First-principles data

S(OH) → S + OH (gas phase); B2GP-PLYP-D3(BJ)//ωB97X-D3(BJ) (remark: not checked against measurements); 0 K bond dissociation energy: 3.18 eV